Computed values

GdScO3 (Pnma) by r2SCAN => avg. Bader charge (Gd) 2.14 e, avg. Bader charge (Sc) 2.08 e, avg. Bader charge (O) -1.40 e
LaScMgSn2 (I-4m2) by r2SCAN => avg. Bader charge (La) 1.45 e, avg. Bader charge (Sc) 1.35 e, avg. Bader charge (Mg) 1.44 e, avg. Bader charge (Sn) -2.12 e